With r2SCAN on HSE06 geometries, we obtain for interstitial Pt in zinc-blende GaAs (F-43m) (charge +1, spin 1/2, about C1 symmetry, nucleus: As with 1 Pt at 2.36 Å and 3 Ga at 2.44 to 2.75 Å, with the most spin) (remark: the isotropic part lacks core polarization; in a test radical the isotropic part was over 25% off the all-electron value) a ⁷⁵As isotropic hyperfine coupling constant a_iso of 64.9 MHz and a ⁷⁵As anisotropic HFCC (A∥ − A_iso)/2 of 133 MHz.